AgCuAlGaSe2Te2 (C2, #5) (1 + 1 superlattice) was studied in HSE06, where its mean Ga–neighbor distance (4 nearest neighbors) equals 2.542 Å and its mean Al–neighbor distance (4 nearest neighbors) equals 2.511 Å.